Computed values

formula  space group  case  theory  average Mössbauer isomer shift (IS) referenced to InSb [mm/s]
La8Sb4Te3  C2/m, monoclinic  Sb-121 Mossbauer data  r2SCAN+rVV10  1.12
Sr2Ni3RhSb4  P-4m2, tetragonal  Sb-121 Mossbauer data  r2SCAN meta-GGA  1.02
Ba2SrSb2  P21/c, monoclinic  Sb-121 Mossbauer data  r2SCAN+rVV10  1.13
Pd3CuSb8  R-3, rhombohedral  Sb-121 Mossbauer data  r2SCAN meta-GGA  -1.38
SrCoSb2  P21/m, monoclinic  Sb-121 Mossbauer data  r2SCAN+rVV10  0.01
Na3Ca3AlSb4  P63mc  121Sb Mössbauer spectrum  r2SCAN+rVV10  1.32
Ba2CaPt4Sb3  P-4m2, tetragonal  Sb-121 Mossbauer data  r2SCAN+rVV10  1.48
K4Ba2GeSb4  Cc  121Sb Mössbauer spectrum  r2SCAN+rVV10  0.61
SrNi5Sb3  Cmcm, orthorhombic  Sb-121 Mossbauer data  r2SCAN meta-GGA  2.20
ScNiSb2  P4/nmm, tetragonal  Sb-121 Mossbauer data  r2SCAN meta-GGA  -0.10
Ba2Pd4Sb3P  P-4m2, tetragonal  Sb-121 Mossbauer data  r2SCAN meta-GGA  0.46
Co3IrSb12  R-3, rhombohedral  Sb-121 Mossbauer data  r2SCAN meta-GGA  -0.49